{"formula": "polar Pca2₁ phase of HfO2 with 6.25 cat.% Y and compensating vacancies on 1.56% of O sites", "case": "(111) film, ε_xx = ε_yy = +1%, single SQS cell (Hf30Y2O63)", "xc": "r2SCAN+rVV10", "effective coordination number (ECN) of Y": 6.3, "mean bond distance of Y to its bonded neighbours [Å]": 2.263, "effective coordination number (ECN) of Hf": 6.6, "mean bond distance of Hf to its bonded neighbours [Å]": 2.135, "effective coordination number (ECN) of O": 3.4, "mean bond distance of O to its bonded neighbours [Å]": 2.139}
{"formula": "F at the Σ3 (111)[1-10] symmetric tilt grain boundary (coherent twin) in fcc Rh", "case": "substituting for Rh, 5.33 solute atoms per nm²", "xc": "r2SCAN + Landauer transport", "remark": "this method missed its lab check on pure metals' clean boundaries; may not be converged", "added area-specific resistance vs. the undoped boundary [fΩ m²]": 0.413, "RA [fΩ m²]": 0.487, "1 − T̄ (T̄ = mean electron transmission probability) [%]": 51.9, "specific Landauer conductance (per unit area) [×10¹⁵ S/m²]": 1.065}